r²SCAN on HSE06 geometries run on monoclinic Ga2O3, Ti on the Ga site paired with Ca on the Ga site, charge +1, spin 1/2, on the Ga site with 6 O at a mean 2.00 Å and the Ga site with 6 O at a mean 2.00 Å, about C1 symmetry, nucleus: Ga with 6 O at 1.93 to 2.07 Å, 2.07 Å from the atom with the most spin (remark: the isotropic part lacks core polarization; in a test radical the isotropic part was over 25% off the all-electron value) finished: A_iso(⁶⁹Ga) = -43.9 MHz, axial hyperfine coupling constant b of ⁶⁹Ga (with A∥ = a + 2b) = -0.60 MHz
DD-PBE0 on HSE06 geometries run on wurtzite GaN (P63mc), Mn on Ga's site next to interstitial Be, charge +2, spin 2, about Cs symmetry, nucleus: Ga with 4 N at 1.94 to 1.98 Å, 3.15 Å from the atom with the most spin, mean of 2 alike (remark: the isotropic part lacks core polarization) finished: A_iso(⁶⁹Ga) = 9.36 MHz, axial hyperfine coupling constant b of ⁶⁹Ga (with A∥ = a + 2b) = 0.61 MHz
DD-PBE0 on HSE06 geometries run on zinc-blende GaAs (F-43m), O on As's site next to S on As's site, charge +1, spin 1/2, about Cs symmetry, nucleus: Ga with 2 As at 2.48 Å and 1 S at 2.50 Å, with the most spin (remark: this charge is never the stable one; the isotropic part lacks core polarization) finished: A_iso(⁶⁹Ga) = 2318 MHz, axial hyperfine coupling constant b of ⁶⁹Ga (with A∥ = a + 2b) = 68.4 MHz
hybrid DFT (HSE06) run on InGaZnO4 (P2/m, monoclinic), vanadium on the Ga site, Ga and Zn ordered in rows, charge 0, spin 1, about Cs symmetry, nucleus: Ga with 5 O at 1.87 to 2.17 Å, 3.32 Å from the atom with the most spin, mean of 2 alike (remark: the isotropic part lacks core polarization) finished: A_iso(⁶⁹Ga) = 7.04 MHz, axial hyperfine coupling constant b of ⁶⁹Ga (with A∥ = a + 2b) = 0.61 MHz
hybrid DFT (HSE06) run on GaP, Si on the Ga site paired with O on the P site, charge -1, spin 1/2, about C1 symmetry, nucleus: Ga with 3 P at 2.42 to 2.57 Å and 1 Ga at 2.81 Å, with the most spin (remark: this charge is never the stable one; the isotropic part lacks core polarization) finished: A_iso(⁶⁹Ga) = 2482 MHz, axial hyperfine coupling constant b of ⁶⁹Ga (with A∥ = a + 2b) = 15.8 MHz